- α-cristobalite SiO2(101) with 4.9 single silanols per nm², band of the O-H stretch of weakly hydrogen-bonded OH bonded to Si (2 modes per cell) at the reacting site before the step O-H* + Mo(NtBu)2(NMe2)2 → O-Mo(NtBu)2(NMe2)* + HNMe2, 1.6 nm² cell: rev-vdW-DF2 (remark: not checked against measurements) infrared intensity (per cell, field normal to the surface) 33 km/mol
- hydroxylated (-111) surface of monoclinic HfO2 with 2.3 terminal OH/nm² and 2.3 bridging OH/nm², band of the O-H stretch of hydrogen-bonded OH bonded to two Hf (one mode per cell) at the reacting site before the step O-H* + SiMe3Cl → O-SiMe3* + HCl, cell area 1.3 nm²: GGA-PBEsol (remark: not checked against measurements) infrared intensity (per cell, field normal to the surface) 47 km/mol
- otherwise clean Si(001)-(2×1) surface, band of the rock of SiH2 bonded to Ge and Si (mixed with the motion of the slab's own bonds; one mode per cell) at the reacting site before the step SiH2* → SiH* + H* (bridging neighbouring atoms of two dimers in one row (Si and Ge)), cell area 2.4 nm²: GGA-PBEsol (remark: not checked against measurements) infrared intensity (per cell, field normal to the surface) 0.5 km/mol
- diamond(111), with one H on each top C atom, band of the rock of CH3 bonded to Si (the lower in wavenumber of 2 such; 2 modes per cell) at the reacting site after the step C-H* + SiMe3(NMe2) → C-SiMe3* + HNMe2, 0.9 nm² cell: GGA-PBEsol (remark: not checked against measurements; the product may have lower forms; rough, from few k-points) infrared intensity (per cell, summed over both in-plane directions) 120 km/mol
- clean Si0.75Ge0.25(001)-2×1, band of the rock of SiH2 bonded to two Si (mixed with the motion of the slab's own bonds; torsion of SiH2 bonded to Si; the lower in wavenumber of 2 such; one mode per cell) at the reacting site after the step Si2H6(g) → Si2H5* + H* (at the two atoms of one dimer (bare Si and bare Si)), cell area 2.4 nm²: GGA-PBEsol (remark: not checked against measurements; the product may have lower forms; less sure, as it couples to atoms that were held; rough, from few k-points) infrared intensity (per cell, summed over both in-plane directions) 6.7 km/mol
- AlN(10-10), with one NH2 on each top Al and one H on each top N, band of the N-H stretch of weakly hydrogen-bonded NH bonded to three Al (2 modes per cell) at the reacting site before the step N-H* + HfCl4 → N-HfCl3* + HCl, 0.9 nm² cell: GGA-PBEsol (remark: not checked against measurements) infrared intensity (per cell, field normal to the surface) 47 km/mol
- amorphous Ta2O5 with a surface OH density of 4.7 nm⁻², band of the O-H stretch of OH bonded to two Ta (the lower in wavenumber of 2 such; one mode per cell), cell area 1.3 nm²: rev-vdW-DF2 (remark: not checked against measurements; one small patch, and a learned potential made the glass) infrared intensity (per cell, field normal to the surface) 1.7 km/mol
- otherwise H-passivated (110) surface of Ge, band of the Ge-H stretch of GeH bonded to three Ge (one mode per cell) at the reacting site before the step SiH4(g) → SiH3* + H* (at two bonded surface atoms (bare Ge and bare Ge)), cell area 1.4 nm²: GGA-PBEsol (remark: not checked against measurements) infrared intensity (per cell, field normal to the surface) 15 km/mol